Computed values

Q: What does r2SCAN give for Li2GeAs2 [P2_1/c]?
A: The me* is 0.70 m_0.